DFT results

## manganese sulfide MnS2 [P6_3mc, hexagonal], moments alternating up-down-up-down
rev-vdW-DF2 results
average distance from each atom to its closest neighbor: 2.322 Å

## intermetallic Sc2FeAl4Sn2 [I4/mmm, tetragonal]
r2SCAN results
theoretical density: 4.804 g/cm^3
average distance from each atom to its closest neighbor: 2.667 Å
cell length a: 4.189 Å
c-axis length: 19.35 Å
mean bond length between the Sn site and its 9 nearest neighbours: 2.974 Å

## copper silver lead telluride Cu3AgPb2Te6 [P1, triclinic], -1.5% [001] uniaxial strain
HSE06 results
calculated band gap: 0.00 eV

## PtFe15 [Pm-3m], -0.5% uniaxial strain along [001]
MEAM (force field) results
average volume per atom: 11.9 Å³/atom

## yttrium niobium oxide Y3NbO7 [Cmcm, orthorhombic], ε_biax = +1.6% in the (001) plane
r2SCAN results
average volume per atom: 13.3 Å³/atom

## Bi2Sr2O2Se3 [C2/m, monoclinic]
PBEsol+D3(BJ) results
calculated minimum vertical band gap: 1.281 eV

## Mo2IrPt5 [Amm2], +1% biaxial strain in the (001) plane
r2SCAN results
average volume per atom: 15.3 Å³/atom

## GeSnS2Te2 [P-3m1, trigonal]
PBEsol results
remark: doubtful
density of states within about 0.2 eV of the Fermi energy: 0.542 states/eV per atom

## intermetallic Mn3Fe6Ni4Pd2 [P-1, triclinic], fixed Mn3Fe6Co2Ni4 cell
r2SCAN results
density of states within about 0.4 eV of the Fermi energy: 0.677 states/eV per atom
near-E_F spin polarization: -47.43 %
largest local spin magnetic moment μ_spin: 3.350 Bohr magnetons

## Ta2PtAl3 [R-3m]
EAM (force field) results
remark: doubtful: it relaxed to a cell whose proportions differ from the given one's by over 8%
average volume per atom: 16.9 Å³/atom

## intermetallic Ta5Cr3 [P4/mmm, tetragonal], fixed Ta5Mo3 cell
rVV10 results
density of states within about 0.2 eV of the Fermi energy: 1.282 states/eV per atom

## AlAgSeSO8 [C2/m, monoclinic], 100% unlike-species pairs, C2/m ordering
BEEF-vdW results
calculated band gap: 2.69 eV

## intermetallic Hf4ZrRh [P4/mmm, tetragonal]
PBEsol results
average volume per atom: 20.0 Å³/atom

## lead zirconium oxide PbZrO3 [Amm2, orthorhombic], +0.75% [001] uniaxial strain
r2SCAN results
CBM effective mass: 0.36 m₀

## intermetallic SrAg4Zn [P-6m2, hexagonal]
HSE06 results
formation energy: -0.18 eV/atom

## K2GeBr6 [I4/m, tetragonal]
HSEsol results
calculated minimum vertical band gap: 2.124 eV
median optical transition energy: 8.787 eV

## intermetallic NaLi2LaBi2 [P-3m1, trigonal]
optB86b-vdW results
remark: without LO-TO splitting
highest phonon wavenumber at q = 0 (without LO–TO splitting): 332 cm⁻¹

## BaCu2O3 [Cmmm], +1% biaxial strain in the (001) plane
r2SCAN results
average volume per atom: 15.1 Å³/atom

## W2Mo2S7Te [P3m1, trigonal], +1.6% [11-20] uniaxial strain
TM results
calculated band gap: 0.39 eV

## Nb6Pt7 [R-3m]
PBEsol results
average volume per atom: 16.4 Å³/atom

## C14 Co2Ta, ε_biax = +1% in the (0001) plane
r2SCAN results
calculated band gap: 0.00 eV

## Hf4N2O5 [I4cm]
HISS results
Debye temperature from elastic wave velocities: 520.2 K

## indium selenide InSe [C2/m, monoclinic], -1% [100] uniaxial strain
rVV10 results
remark: doubtful: it relaxed to a cell whose proportions differ from the given one's by over 8%
average volume per atom: 28.0 Å³/atom

## calcium hafnium sulfide Ca3Hf2S7 [I4/mmm, tetragonal]
LAK results
calculated minimum vertical band gap: 1.480 eV